{"formula": "amorphous SiO2 with 4.1 OH per nm²", "case": "reaction O-[C3H9Si]* + MoO2Br2 → O-MoO2Br* + [C3H9Si]Br at a full inhibitor layer of (dimethylamino)trimethylsilane (bound by SiMe3(NMe2) + H* → SiC3H9* + C2H7N; 2.8 per nm²), less one molecule per cell,, 1.45 nm² cell, gas at 10 Pa", "xc": "transition-state theory on rev-vdW-DF2//r2SCAN+rVV10", "remark": "not checked against measurements; one patch of a glass that a learned potential made; the slab has a lower form; with estimated vibrations", "log10 of the net rate per site in s⁻¹ at 250 °C, for this reaction in the absence of competing ones": -13.0, "log10 of the net rate per site in s⁻¹ at 400 °C, for this reaction in the absence of competing ones": -10.3, "log10 of the net rate per site in s⁻¹ at 550 °C, for this reaction in the absence of competing ones": -8.4}
{"formula": "antipolar HfO2 (orthorhombic, Pbca, No. 61) with site occupancies of 6.25% Y (cation) and 3.12% F (anion)", "case": "fully relaxed Hf30Y2O62F2 supercell, one special quasi-random structure", "xc": "r²SCAN", "remark": "not checked against measurements", "energy relative to the polar orthorhombic Pca2_1 phase [meV per formula unit]": -13.1}